Calculated properties

Ca4PdO6 [#167], sulfur incorporated on the oxygen sublattice, 1 out of 24 | HSE06 | energy of substitution 2.7 eV
ScGeO [#129] | mBEEF (remark: doubtful: it includes the strain energy of another functional's geometry) | formation energy -2.2 eV/atom
V3Ir5 [#38], palladium incorporated on the iridium sublattice (site 2 of 3), 1 out of 20 | HSE06 | density of states within about 0.4 eV of the Fermi energy 0.546 states/eV per atom
Hf6AlInP2 [#38] | MS-B86bl | computed energy gap 0.0 eV
Cu8Ge [#139] | mBEEF | density of states within about 0.2 eV of the Fermi energy 0.275 states/eV per atom
Y2AuZn [#123], cadmium incorporated on the gold sublattice, 1 out of 8 | r2SCAN | density of states within about 0.4 eV of the Fermi energy 0.640 states/eV per atom
Zr4MoIn3 [P4/mmm], neutral In vacancy (12-fold site), 32-atom cell | LDA | density of states within about 0.4 eV of the Fermi energy 0.674 states/eV per atom
B2CS [#122], (110) facet, 5.8 Å thick layer | r2SCAN | CBM depth below vacuum 4.1 eV
MnPt2O6 [#162] | PBEsol+SOC | largest local magnetic moment (spin contribution) 2.776 μ_B | largest absolute orbital contribution to an atom's magnetic moment 0.022 μ_B
LaIr2Al2 [P4/nmm] | PBEsol | B0 141 GPa
corundum-type In2S3, silver incorporated on the indium sublattice, 1 out of 16 | r2SCAN | M_tot per cell 2 μ_B | largest local magnetic moment (spin contribution) 0.377 μ_B
ZrNbMn4 [#216], neutral missing niobium atom, vs. pure elements, 24 atoms/cell | PBEsol | energy of formation 3.6 eV
FeCo5Ga6 [#71], (001) facet, 6.0 Å thick layer | HSE06 (remark: doubtful) | spin polarization near the Fermi level 39.04 %
Sr2OTe [#63], (110) facet, 16.2 Å thick layer | MS-B86bl (remark: doubtful: it includes the strain energy of another functional's geometry) | surface energy per unit area 0.6 J/m2
Mg4GaSn [#123], (101) facet, 11.4 Å thick layer | SevenNet-l3i5 (machine-learned potential) | surface energy per unit area 0.4 J/m2
GeSe [#194] | LDA | density of states within about 0.4 eV of the Fermi energy 0.209 states/eV per atom
Cd8Se5Te3 [P3m1], neutral Se interstitial, 48-atom cell | HSE06 | computed largest spacing between adjacent energy levels near the Fermi level 0.835 eV | computed ε(lowest unoccupied) − ε(highest occupied) 0.835 eV
ordered Mg0.2Zn0.8Se [#82], (100) facet, 9.0 Å thick layer | LDA | CBM depth below vacuum 4.6 eV
TiSi2-type RuAl2, zirconium incorporated on the aluminum sublattice, 1 out of 16 | r2SCAN | lattice parameter along the a axis 4.756 Å | lattice constant b 8.032 Å | c lattice constant 8.925 Å | average distance from the impurity site to the 10 nearest atoms 2.752 Å | ΔV_atom/V_atom 3.353 %
WMo2C3 [#189], neutral interstitial boron, vs. pure elements, 36 atoms/cell | r2SCAN+SOC | energy of formation 0.7 eV
TlNiGaF6 [#149], neutral interstitial thallium, 27-atom supercell | PBEsol+DMFT | max. long-lived d moment (PM state) 1.949 μ_B | largest equal-time local magnetic moment of any d shell 1.963 μ_B
SrMgAg5, slab cut parallel to the (100) plane, thickness: approx. 7 Å | r2SCAN | computed energy gap 0.0 eV
Mg2PdSn2 [I41/amd] | HISS | computed energy gap 0.0 eV
Cu12Al3Ge [Im-3m] | PET-OMAD-S (machine-learned potential) | transverse sound velocity vt of the polycrystalline aggregate 2.379 km/s | Debye temperature ΘD from the average sound velocity 347.5 K
Sr3Zn6Ga3Pb2Ge [#42] | PET-OMAD-S (machine-learned potential) | mean atomic volume 22 Å3/atom
Cs2SiH6 [P-3m1] | HSE06 | formation energy -0.2 eV/atom
Co6Ga2Al4ZnIn [C2/m] | vdW-DF2 (remark: doubtful: it includes the strain energy of another functional's geometry) | enthalpy of mixing ΔH_mix from the C2/m end members Co3GaAl2In and Co3GaAl2Zn 5.568 meV/atom
Cu3Au-type TiPt3, zirconium incorporated on the platinum sublattice, 8.33% Zr doping | PBEsol | density of states within about 0.4 eV of the Fermi energy 0.727 states/eV per atom
TiMoN2 [#164] | r2SCAN | mean atomic volume 10 Å3/atom
La2RuZn3 [#166] | LAK | density of states within about 0.4 eV of the Fermi energy 0.698 states/eV per atom
YCuSi [#187], (11-20) facet, 12.2 Å thick layer | PET-OMat-S (machine-learned potential) | surface energy per unit area 1.5 J/m2
Cu3Si, slab cut parallel to the (0001) plane, ~8 Å thick, outermost Cu replaced by Au | LDA | density of states within about 0.2 eV of the Fermi energy 0.331 states/eV per atom